{"compound": "HfPt2Si", "space_group": "Cmcm, orthorhombic", "system": "(001) facet, top layer Pt, then Pt", "method": "r²SCAN", "electron work function [eV]": 4.7}
{"compound": "NiV4S8", "space_group": "C2/m", "system": "(20-1) surface, ending in half a plane of Ni over S, 2 S, S and 3 V", "method": "r²SCAN", "electron work function [eV]": 5.3}
{"compound": "Y7Pd2Se2", "space_group": "Imm2", "system": "(010) surface, ending in YSe2 over Y", "method": "r²SCAN", "electron work function [eV]": 3.2}
{"compound": "AuCa2", "space_group": "Pnma, orthorhombic", "system": "(100) facet, top layer Ca, then 2 Au", "method": "r²SCAN", "electron work function [eV]": 2.7}
{"compound": "Al4Ag8La", "space_group": "I4/mmm, tetragonal", "system": "(110) facet, top layer 2 Al, then 2 Ag", "method": "r²SCAN", "electron work function [eV]": 4.6}
{"compound": "B4C", "space_group": "P1", "system": "(001) surface, ending in 2 B over 2 B, C, C, 2 B, 2 B, B3C, 2 B, 2 B, C, C and B", "method": "r²SCAN", "electron work function [eV]": 4.7}
{"compound": "PtFe8", "space_group": "I4/mmm, tetragonal", "system": "(110) facet, top layer Fe2Pt, then 3 Fe", "method": "r²SCAN", "electron work function [eV]": 5.0}
{"compound": "SnSrBa2O", "space_group": "Imma, orthorhombic", "system": "(101) facet, top layer Ba2Sn2, then Sr", "method": "r2SCAN+rVV10", "electron work function [eV]": 3.0}